Computed values

NbS₂ (niobium disulphide) (P6₃/mmc, no. 194)
functional: r²SCAN
density of states N(E) averaged over approximately EF ± 0.2 eV: 0.833 states/eV per atom

CoNi₂Si₆ (100) surface (I4/mmm, no. 139), film 7.6 angstroms in thickness
functional: PW91
density of states N(E) averaged over approximately EF ± 0.2 eV: 0.266 states/eV per atom

Hf₃S₄ (001) surface (C2/m, no. 12), film 16.9 angstroms in thickness
functional: GGA-PBE
density of states N(E) averaged over approximately EF ± 0.2 eV: 0.474 states/eV per atom

dhcp aluminum (10-10) surface, film 7.4 angstroms in thickness
functional: GGA-PBE
remark: doubtful
density of states N(E) averaged over approximately EF ± 0.2 eV: 0.496 states/eV per atom

ordered W₀.₅Mo₀.₅Si₂ (100) surface (C2/m, no. 12), film 3.9 angstroms in thickness
functional: GGA-PBEsol
density of states N(E) averaged over approximately EF ± 0.2 eV: 1.127 states/eV per atom

HfTiN2 (P4/mmm), (110) surface, 10.9 Å film
functional: PW91
density of states N(E) averaged over approximately EF ± 0.2 eV: 0.399 states/eV per atom

Co₂Pd, slab model of the (110) surface, ~7 Å slab cut parallel to {100} of the cubic parent structure, with Cu occupying the outermost Pd sites
functional: GGA-PBEsol
density of states N(E) averaged over approximately EF ± 0.2 eV: 0.925 states/eV per atom
spin polarization ratio near the Fermi energy: -66.30 %
largest local magnetic moment (spin contribution): 1.869 Bohr magnetons

PtSeTe (11-20) surface (P3m1, no. 156), film 5.9 angstroms in thickness
functional: optB88-vdW
density of states N(E) averaged over approximately EF ± 0.2 eV: 0.434 states/eV per atom

Ru2CuAl (Pmn21), (100) surface, 4.3 Å film
functional: GGA-PBE
remark: doubtful
density of states N(E) averaged over approximately EF ± 0.2 eV: 0.489 states/eV per atom

Co2AlSi2 (P-3m1), (0001) surface, 18.5 Å film
functional: r²SCAN
density of states N(E) averaged over approximately EF ± 0.2 eV: 0.274 states/eV per atom

NiAuSn₂ (P-3m1, no. 164)
functional: GGA-PBE
density of states N(E) averaged over approximately EF ± 0.2 eV: 0.487 states/eV per atom
mean magnitude of the group velocity on the Fermi surface: 6.996 10⁵ m/s

TiPdSi₂ (100) surface (Pmn2₁, no. 31), film 3.9 angstroms in thickness
functional: r2SCAN+rVV10
density of states N(E) averaged over approximately EF ± 0.2 eV: 0.626 states/eV per atom

ordered Hf₀.₅Zr₀.₅N (100) surface (Pmmn, no. 59), film 9.4 angstroms in thickness
functional: r²SCAN
density of states N(E) averaged over approximately EF ± 0.2 eV: 0.476 states/eV per atom

AuCuSn2, (10-10) film, about 8 Å thick, with Sb for the outermost Sn
functional: PW91
density of states N(E) averaged over approximately EF ± 0.2 eV: 0.390 states/eV per atom

AgInSn (11-20) surface (P3m1, no. 156), film 5.2 angstroms in thickness
functional: r2SCAN+D3(BJ)
remark: doubtful
density of states N(E) averaged over approximately EF ± 0.2 eV: 0.358 states/eV per atom

TiMoFe₂ (P4/mmm, no. 123)
functional: WC
density of states N(E) averaged over approximately EF ± 0.2 eV: 0.866 states/eV per atom
mean magnitude of the group velocity on the Fermi surface: 2.953 10⁵ m/s
spin polarization ratio near the Fermi energy: 44.47 %
largest local magnetic moment (spin contribution): 1.188 Bohr magnetons